compound  symmetry  case  functional  remark  result
orthorhombic Al2In2P3Sb  Pmm2, #25  -  DFT-HSE06  -  largest normal-mode wavenumber at the simulation cell's Brillouin-zone center 396.4 cm-1; mixing enthalpy with respect to Pmm2 In4P3Sb and Pmm2 Al4P3Sb 17.52 meV atom⁻¹
rhombohedral BaB2GeO6  R-3, #148  -  r²SCAN+D3(BJ)  -  average electron effective mass 1.16 mₑ
monoclinic VPtGe  P2_1/m, #11  biaxial ε∥ = +1.5%, (100) plane  DFT-HSE06  -  calculated energy gap 0.00 eV
rhombohedral CsAlC2O6  R-3, #148  -  SevenNet-0 (machine-learned potential)  -  B0 46 GPa
LuSeF  P-6m2  -  rev-vdW-DF2  -  ΔE relative to P4/nmm 16.78 meV atom⁻¹
hexagonal LuC8  P6/mmm, #191  -  DFT-PBEsol  -  formation energy from the elements 0.02 eV atom⁻¹
CaPdSn  P4/nmm  on the lattice of CaNiSn  HISS  -  calculated energy gap 0.00 eV
monoclinic VZnBr4  C2/m, #12  -  rVV10  not the ground state  average volume per atom 25.8 Å3/atom
monoclinic Sn3Se4Te2  C2/m, #12  -  optB88-vdW  -  density of electronic states g(E) within roughly 0.4 eV on either side of the Fermi level 0.406 states/eV per atom
Ir2Te  P63/mmc  -  DFT-PBEsol  -  B0 207 GPa
tetragonal FeAs2  I4/mcm, #140  -  PBEsol+SOC  -  density of electronic states g(E) within roughly 0.2 eV on either side of the Fermi level 0.620 states/eV per atom
monoclinic Ni2GeO6  C2/m, #12  keeping the Pd2GeO6 lattice  r²SCAN+rVV10  -  lowest optical phonon frequency at Γ (imaginary shown as negative) 143.6 cm-1